Computed values

Compound; Space group; System; Theory; net spin moment [μB per atom]
VAu3; #166; -; PBEsol; 0.85
BaSr2CoSi2O8; P-3m1; -; r2SCAN+rVV10; 0.21
Mn2FeCoHfZrSi4; #3; -; r2SCAN+rVV10; 0.82
TaPd2Ni; P4/mmm; -2.4% biaxial strain in the (001) plane; HSE06; 0.26
Fe7Co; R-3m; -; AM05; 2.36
Mg2Co3In; #65; -; optB88-vdW; 0.00
Mn2PtGe; #123; uniaxially strained by -2.4% along [100]; HSE12; 2.17
MgNiPtZn; F-43m; on the lattice of MgIrPtZn; PBEsol+SOC; 0.00
CrRu2Pb; R-3m; on the lattice of CrRu2Sn; optB86b-vdW; 0.00
Mg2LaScMn4Al2; #21; -; r2SCAN; 0.88
CsCl-type CoSi; Pm-3m; -; AM05; 0.19
ScTi5W2Zn4; #139; -; r2SCAN+D3(BJ)-ATM; 0.10